{"compound": "Li8Sb2Se", "space_group": "Immm", "method": "r²SCAN", "density-of-states mass of conduction electrons [m₀]": 0.47, "effective density of states at the conduction band edge at room temperature [cm⁻³]": 8.1e+18, "CB1–CB2 separation [eV]": 1.73, "effective mass of holes [m₀]": 0.49, "effective hole mass for density of states calculations [m₀]": 1.6, "Nv at room temperature [cm⁻³]": 5.1e+19}